According to PBE+D3(BJ), AlN (+1.5% biaxial strain in (0001), no Poisson relaxation) has an E_strain of 7.233 meV per atom and an average in-plane stress (tensile positive) of 7.207 GPa.
According to LDA, ZnTiWO6 [Cm] (+2% uniaxial strain along [100]) has a lattice parameter a of 9.686 Å, a unit cell dimension b of 3.682 Å, a cell length c of 6.351 Å, a density ρ of 6.357 g cm⁻³, a mean NN distance of 1.824 Å and a shortest O–neighbor distance in the first coordination shell of 1.753 Å.